First-principles data

| crystal | symmetry | case | theory | remark | result |
|---|---|---|---|---|---|
| wurtzite Zn0.67Mg0.33O doped with 16.7% Sr on the cation sites | - | cell and ions relaxed to zero stress, one Zn24Mg16Sr8O48 SQS cell, single ferroelectric domain | r2SCAN | the same calculation in r2SCAN+rVV10 missed its lab check | piezoelectric constant d33 19.1 pm/V; piezoelectric constant d31 -9.0 pm/V; piezoelectric constant d15 -15.2 pm/V; piezoelectric constant d33,f of a clamped film (along c) 8.95 pm/V |
| 3C-SiC | #216 | chromium-for-silicon substitution (CrSi), 3C, charge 0, S = 1, approximate T_d symmetry | PBEsol on HSE06 geometries | - | net spin on all the C atoms -0.10 electrons; net spin on all the Cr atoms 1.95 electrons; net spin on all the Si atoms 0.16 electrons |
| AlN(0001), with OH on three in four of the top Al atoms and H2O on the rest | - | surface O atom (bonded to H and Al; accepting an H bond from O; level with the adsorbate-free surface's top heavy atom; one of 2 alike) beside reacted Hf(NMe2)4 (turned into C8H26HfN4 (with H2 from the slab, on O)), coverage 1.00 per nm² | r²SCAN+rVV10 | the slab has an unscreened polarization field; the surface is metastable, as it has a lower form; other products may be lower | bond length O-H 0.97 Å; bond length O-Al 1.76 Å; hydrogen-bond length from H to its acceptor (accepted from O) 1.99 Å |
| α-Al2O3 (0001) (hydroxylated, bridging OH: 15.3 nm⁻²) | - | N atom (in C12H29N3Ta; bonded to C and Ta) of the adsorbed product of the step O-H* + Ta(NtBu)(NEt2)3 → O-Ta(NtBu)(NEt2)2* + HNEt2, coverage 0.73 × 10¹⁴ cm⁻² | HSE06 ΔSCF on r²SCAN+rVV10 geometries | not checked against measurements; the product may have lower forms | core-level N 1s binding-energy shift (relative to N bonded to C and Ta in gaseous Ta(NtBu)(NEt2)3) -1.24 eV |
| Ir(cod)Cp adsorbed on Ir(111) precovered with 1.2 (Cp) per nm² | - | 1.61 nm² cell, cod: 1,5-cyclooctadiene | RPBE//rev-vdW-DF2 | the same calculation in rev-vdW-DF2 missed its lab check on clean surfaces | formation energy (against Ir(cod)Cp(g)) 0.59 eV |
| the reaction Si2Cl6* → 2 SiCl3* on Si-terminated TaSi2(10-12) precovered with 15.7 F per nm² | - | 1.53 nm² cell | RPBE//rev-vdW-DF2 | the surface itself rearranges; the layer rearranges into a lower form than its reference; the layer has a lower arrangement that the search missed; the barrier may be far too high, as the path may not begin at the reactant's lowest pose; counts from the reactant's rearranged layer; the top may be too high, as its layer is in a higher form than the reactant's; the search may have missed a lower arrangement of the layer; may include a further rebuilding of the surface; further bonds break past the saddle; the reactant is unbound in this method, so this means little | activation barrier from the adsorbed reactant 5.41 eV |
| SiO2/4H-SiC(1-100) interface with one nearby C atom replaced by Si | - | 5.6 Å past interface 1 into 4H-SiC, position bonded to 4 silicon atoms | HSE06 | one site in one model; this method missed its lab check | transition level above valence band of 4H-SiC (+1/0) 0.42 eV; transition level below conduction band of 4H-SiC (+1/0) 2.72 eV; transition level above valence band of amorphous SiO2 (+1/0) 2.58 eV; transition level below conduction band of amorphous SiO2 (+1/0) 4.90 eV |
| amorphous 3:1:1 indium-gallium-zinc oxide | - | O atom (bonded to 3 In; to 4 In without the defect; 3.92 Å from the defect) at an O vacancy with one H 2.7 Å away (charge -1; as H on metal; the missing O was bonded to 2 In and 1 Ga; the metals nearest to the vacant site are In at 1.5 Å, Ga at 1.7 Å, In at 2.9 Å, Zn at 3.2 Å and In at 3.3 Å) | r2SCAN | not checked against measurements; a learned potential made the glass; metals trap two of the electrons, and in HSE06 such forms are almost never as stable as charge +1; includes a lasting rearrangement of the glass; without the cell's charged background, about 0.2 eV higher per unit of positive charge; with the core hole its sign may differ | initial-state O 1s binding-energy shift (relative to its element's mean in the defect-free film) -0.16 eV; initial-state O 1s binding-energy shift (relative to the same atom without the defect) -0.57 eV |
| bare β-Si3N4(0001) | - | Si atom (in C6H14NSi; bonded to 2 H and N, and to N of the surface) of reacted SiH3(NiPr2) (split into C6H14NSi (on N and Si), H (on Si) and 2 × H (on N)), coverage 0.67 per nm² | r²SCAN+rVV10 | the surface is metastable, as it has a lower form; other products may be lower | shortest bond length Si-H 1.47 Å; longest bond length Si-H 1.49 Å; bond length Si-N 1.74 Å; bond length Si-N (to the surface) 1.78 Å; height above the adsorbate-free surface's top heavy atom 1.6 Å |
| H2O* → OH* + H* step on the (0001) facet of Ru precovered with 1.3 COD per nm² | - | 1.59 nm² cell, cod: 1,5-cyclooctadiene | optB88-vdW//rev-vdW-DF2 | the same calculation in rev-vdW-DF2 missed its lab check on clean surfaces' barriers | activation barrier from the adsorbed reactant 0.74 eV; reverse activation barrier from the separately adsorbed products 1.22 eV |
| NbAl3 | #139 | D022 lattice held at a constant hydrostatic tension of 2 GPa and strained in tension along [001], other stresses relaxed, stress and strain counted from the hydrostatically loaded state | r2SCAN | - | volume change (at 1% tensile strain) 0.8 %; volume change (at 2.5% tensile strain) 1.9 %; volume change (at 5% tensile strain) 3.9 %; volume change (at 7.5% tensile strain) 6.1 %; volume change (at 10% tensile strain) 8.3 %; volume change (at 12.5% tensile strain) 10.5 % |
| the aqueous cleavage of the Si-C bond of SiF3-CH2F (a cluster model of a low-k film, as made or after a plasma) by acid hydrolysis with H3O⁺ | - | 3 further explicit waters, etchant at 1 mol/L, associative path | LC-ωPBE-D3(BJ)/SMD//B3LYP-D4 | this method missed its lab check; in ωB97M-V/SMD it lies below a neighboring minimum, so is no barrier from that side; probably too high, as the hydronium must stay beside the bond | Gibbs energy of the first transition state relative to the separated reactants (Si-O forms and H transfer, 25 °C) 42.6 kJ/mol |
| OH-terminated amorphous HfO2 (6.7 OH nm⁻²) | - | Mo atom (bonded to 4 N, and to 2 O of the surface) of intact adsorbed Mo(NMe2)4, coverage 0.84 × 10¹⁴ cm⁻² | r²SCAN on r²SCAN+rVV10 geometries | one small patch, and a learned potential made the glass; a lower magnetic state wasn't used; at best metastable, as a reacted form is lower | Bader charge of Mo (ground state) 1.97 e; Bader charge of Mo (with the core hole, counting its charge) 1.76 e; adsorbate's gain of Bader electrons with the core hole (which overstates the charge transfer) 0.23 |
| wurtzite (B4) ZnO with a bare (10-10) surface | - | O atom (in ClMoO2; bonded to Mo, and to Zn of the surface) of reacted MoO2Cl2 (split into ClMoO2 (on O and Zn) and Cl (on Zn)), coverage 0.75 × 10¹⁴ cm⁻² | HSE06 ΔSCF on r²SCAN+rVV10 geometries | its lab check passed, but had no case like this; other products may be lower | core-level O 1s binding energy (from the vacuum level of the adsorbate-free surface, calibrated to one measured line) 535.59 eV; core-level O 1s binding-energy shift (relative to the substrate's own line) 0.21 eV |
| hexafluorobutadiene adsorbed on hydroxylated bixbyite In2O3(111), with 3.4 bridging OH per nm² | - | coverage 0.56 per nm², intact | r²SCAN+rVV10 | electrons probably enter the slab's conduction band, so it's sensitive to the cell and method; a lower structure may have been missed; a bond of the surface opens | nonlocal dispersion term of the adsorption energy -0.63 eV |
| freestanding (011)-oriented Hf0.5Zr0.5O2 thin film 8 cation layers thick, cut from the ferroelectric orthorhombic Pca2_1 phase | - | polar c axis, alternating Hf and Zr planes, under -1.5% biaxial strain, clean surfaces | one-shot HSE06 on r²SCAN+rVV10 orbitals and geometries | not checked against measurements; includes the effect of the field from its faces' net charge; it may have no barrier to the lower form; only metastable | excess energy per surface area (mean of both faces, relative to the equally strained crystal) 1.699 J/m²; energy relative to the bulk monoclinic (P21/c) phase without strain 565.9 meV per cation |
| normal Si-Si bond with added nitrogen near the Si(001)/SiO2 interface in model 3 | - | 1.6 Å deep in Si, measured from interface 1 | r2SCAN | one site in one model; a metastable level in HSE06; its rebonding leaves an atom further out short of a bond; the same calculation in HSE06 missed its lab check | transition level above valence band of Si (0/-1) 0.51 eV |
| reaction MoO2(acac)2* → MoO(acac)2* + O* on Mo(110) precovered with 9.1 O per nm² | - | 1.75 nm² cell, acac: acetylacetonate | harmonic transition-state theory on optB88-vdW//rev-vdW-DF2 | the same calculation in rev-vdW-DF2 missed its lab check on clean surfaces' barriers; the saddle is mainly another motion than the bond's breaking; may be too fast, as any rise to the separated fragments isn't counted | log10 of the forward rate constant in s⁻¹ (200 °C) 8.7; log10 of the forward rate constant in s⁻¹ (300 °C) 9.5; log10 of the forward rate constant in s⁻¹ (400 °C) 10.0; log10 of the reaction probability per collision from the gas (300 °C, if the layer doesn't block it) 0.0 |
| amorphous Ga-Zn oxide (Ga:Zn = 2:1) | - | O atom (of a hydroxyl; neighbours Ga at 1.84 Å (which has 4 O), Ga at 1.92 Å (5 O); H at 0.993 Å; 0.99 Å from the defect) at interstitial H (charge +1; as a hydroxyl; nearest metals Ga at 2.3 Å, Ga at 2.4 Å, Ga at 2.6 Å, Ga at 3.3 Å and Ga at 3.3 Å) | r2SCAN | not checked against measurements; a learned potential made the glass; without the cell's charged background, about 0.2 eV higher per unit of positive charge; with the core hole its sign may differ | initial-state O 1s binding-energy shift (relative to its element's mean in the defect-free film) 0.52 eV; initial-state O 1s binding-energy shift (relative to the same atom without the defect) 0.57 eV |
| α-AlF3 | - | rhenium-for-aluminum substitution (ReAl) | DD-RSH-CAM | this charge state isn't settled | distance from the Re atom to its nearest neighbour, F (charge +4) 1.74 Å; displacement of the Re atom from the lattice site (charge +4) 0.00 Å; distance from the Re atom to its nearest neighbour, F (charge +3) 1.76 Å; displacement of the Re atom from the lattice site (charge +3) 0.00 Å; distance from the Re atom to its nearest neighbour, F (charge +2) 1.84 Å; displacement of the Re atom from the lattice site (charge +2) 0.00 Å |
| wurtzite Al0.86B0.14N(0001) capacitor with short-circuited Rh(111) electrodes | - | thickness 8 cation planes, cation-ordered alloy (zigzag chains of the less abundant cation), fcc-Rh strained in plane to the ferroelectric, atomically sharp interfaces, monodomain | RPBE on r²SCAN+rVV10 geometries | the same calculation in r2SCAN+rVV10 missed its lab check; includes any change in the interface's bonding | change in the electron barrier on polarization switching (pointing away from the electrode minus toward it) 0.82 eV |
| HfNF3* dissociation to HfF3* and N* on HfN(100) with mixed Hf/N termination | - | - | rev-vdW-DF2 | this method puts whole depositions too far uphill | reaction energy (each species adsorbed separately) 2.65 eV |
| rutile SnO2 | P42/mnm | Nb on Sn's site next to Zn on Sn's site, charge +1, spin 1, about C1 symmetry, nucleus: Nb with 6 O at 1.83 to 2.10 Å, part of the defect, 4.89 Å from the atom with the most spin | DD-PBE0 on HSE06 geometries | - | net spin on the atom (in its Voronoi cell) -0.002 electrons |
| monoclinic ZrO2 | P21/c | interstitial Pd, in the lowest form on its migration path | PBEsol | not checked against measurements | lowest principal value of the elastic dipole (positive if it expands the crystal) (charge +2, Fermi level at the valence band top) 5.3 eV; middle principal value of the elastic dipole (positive if it expands the crystal) (charge +2, Fermi level at the valence band top) 13.9 eV; highest principal value of the elastic dipole (positive if it expands the crystal) (charge +2, Fermi level at the valence band top) 14.0 eV |